First-principles data

- amorphous GeO2, reaction Ge-O + CH3OH → Ge-OCH3 + H-O of one molecule with one Ge-O bond, at one 1.77 Å bond picked for a low product, with the attacked Ge bonded to 4 O, and the leaving O to 2 Ge at an angle of 111° to the bond, at the transition state: r²SCAN+rVV10 (remark: a learned potential made the glass; other bonds change too; the attacked bond doesn't fully break) Bader charge of the attacked Ge 2.54 e, Bader charge of the leaving O -1.24 e, Bader charge of the molecule's O -1.21 e, Bader charge of the transferred H 0.66 e